{"compound": "Ge3 O8 Ti1", "space_group": "P3m1, trigonal", "method": "WC", "volume [Å³ per atom]": 22.3}
{"compound": "K8SnPbI12", "space_group": "P2/m", "method": "PBE0", "calculated band gap [eV]": 4.02}
{"compound": "β-SbO2", "space_group": "C2/c", "system": "(001) surface, 11.7 Å film", "method": "DFT-r2SCAN", "surface energy [J/m²]": 1.79}
{"compound": "As1 I6 Sb1", "space_group": "R3, rhombohedral", "system": "freestanding sheet, 1-layer-thick film", "method": "PBE+D3(BJ)", "hole mass (harmonic mean over directions) [m_e]": 1.116}
{"compound": "Rh2AgCu", "space_group": "P1", "method": "MACE-MPA-0 (machine-learned potential)", "volume [Å³ per atom]": 14.6}
{"compound": "LiNbO3-type MnSnO₃", "system": "substitutional gallium on the tin site, substituted fraction x = 1/8", "method": "DFT-PBEsol", "lattice constant a [Å]": 5.317, "lattice constant c [Å]": 14.03, "mean distance from the doped site to its 6 nearest neighbours [Å]": 2.049, "change in volume per atom [%]": -2.050}
{"compound": "Cu1 Li1 Na2 Se2", "space_group": "P6̄m2, hexagonal", "method": "DFT-PBEsol", "lattice constant a [Å]": 4.148, "lattice constant c [Å]": 7.906}
{"compound": "TiSeTe", "space_group": "P3m1", "system": "sheet, 1 layer", "method": "PBE+D3(BJ)", "remark": "doubtful", "work function [eV]": 4.76}
{"compound": "(010)-oriented Ge1 Si3 surface", "space_group": "Imm2, orthorhombic", "system": "H-terminated 12.9 Å slab", "method": "SevenNet-0 (machine-learned potential)", "surface energy relative to the bulk and H2 molecules [J/m²]": 0.009}
{"compound": "PbCd5Se2S3Te", "space_group": "Cm", "method": "PET-OMat-S+D3(BJ) (machine-learned potential)", "volume [Å³ per atom]": 29.3}
{"compound": "Ir1 Si2 Ta1", "space_group": "Pmn2₁, orthorhombic", "method": "DFT-PBE", "density of states within about 0.2 eV of the Fermi level [states/eV per atom]": 0.401}
{"compound": "As2 In4 P1 Sb1", "space_group": "P4̄2m, tetragonal", "method": "LAK", "volume [Å³ per atom]": 30.9}
{"compound": "(0001)-oriented Bi2 Ca1 Mg2 surface", "space_group": "P3̄m1, trigonal", "system": "d_slab = 22.8 Å", "method": "PBEsol+D3(BJ)", "ionization potential [eV]": 3.76}
{"compound": "As1 Br1 Cd2", "space_group": "P3m1, trigonal", "system": "substitutional gallium on the cadmium site (4-fold site), substituted fraction x = 1/18", "method": "DFT-PBEsol", "mean distance from the doped site to its nearest neighbour [Å]": 2.434, "change in volume per atom [%]": 0.070}
{"compound": "Ge4 S2 Se1 Te1", "space_group": "Pm, monoclinic", "system": "freestanding sheet, 1-layer-thick film", "method": "DFT-PBE", "remark": "doubtful", "ionization potential [eV]": 4.13}
{"compound": "Cd1 Mg1 Te4 Zn2", "space_group": "Cm, monoclinic", "method": "DFT-PBEsol", "remark": "doubtful", "mean electronic relative permittivity": 8.024, "long-wavelength refractive index (mean over directions)": 2.833}